Computed values

With PBE, we obtain for LuNiGe₃ (#65) a formation energy of -0.51 eV/atom.